First-principles data

MgRh2 (Fd-3m, No. 227), Ca replacing Mg, 1/8 substitution; r²SCAN; near-Fermi-level density of states (DOS, window half-width ≈ 0.4 eV): 0.889 states/eV per atom
ordered W0.2Mo0.8Ge2 (Fmmm, No. 69), Si replacing Ge (next to 5 Ge, 2 Mo and 3 W), 1/30 substitution; r2SCAN+SOC; near-Fermi-level density of states (DOS, window half-width ≈ 0.4 eV): 0.204 states/eV per atom
CrPdPt2 (P4/mmm, No. 123), neutral Cr-site vacancy, calculated in a cell of 32 atoms; r²SCAN; near-Fermi-level density of states (DOS, window half-width ≈ 0.4 eV): 1.177 states/eV per atom; spin polarization near EF: 36.53 %; total spin magnetic moment of the cell: 20.36 μB; maximum spin magnetic moment on a single atom: 3.333 μB
1T-PtSe2; r2SCAN+D3(BJ); near-Fermi-level density of states (DOS, window half-width ≈ 0.4 eV): 0.221 states/eV per atom
Co3Pd2 (P3m1); r²SCAN; near-Fermi-level density of states (DOS, window half-width ≈ 0.4 eV): 0.787 states/eV per atom; spin polarization near EF: -66.40 %; maximum spin magnetic moment on a single atom: 2.179 μB
LaPdCuZn (R3m), Al substituting for Zn, 1 in 8; OFR2; near-Fermi-level density of states (DOS, window half-width ≈ 0.4 eV): 0.603 states/eV per atom
HfN5Ti3V (R3m, No. 160), Fe replacing vanadium, 1/4 substitution; optB88-vdW; near-Fermi-level density of states (DOS, window half-width ≈ 0.4 eV): 0.461 states/eV per atom; spin polarization near EF: 6.67 %; total spin magnetic moment of the cell: 5.897 μB; maximum spin magnetic moment on a single atom: 3.153 μB
Co3GeHf2 (P63/mmc, No. 194); optPBE-vdW; near-Fermi-level density of states (DOS, window half-width ≈ 0.4 eV): 0.875 states/eV per atom
MgPPt (Pmc21, No. 26), C replacing P (site 1 of 2), 1/8 substitution; HSE06; near-Fermi-level density of states (DOS, window half-width ≈ 0.4 eV): 0.155 states/eV per atom
AlS8Ta4 (F-43m, No. 216), Br replacing S (3-fold site), 12.5% Br doping; LDA; near-Fermi-level density of states (DOS, window half-width ≈ 0.4 eV): 0.245 states/eV per atom
Al4CoIr2 (R-3m, No. 166), neutral Al interstitial, calculated in a cell of 28 atoms; HSE06; near-Fermi-level density of states (DOS, window half-width ≈ 0.4 eV): 0.325 states/eV per atom
Sc4Zr (C2/m, No. 12), Hf replacing Sc, 1/24 substitution; HSE12s; near-Fermi-level density of states (DOS, window half-width ≈ 0.4 eV): 1.176 states/eV per atom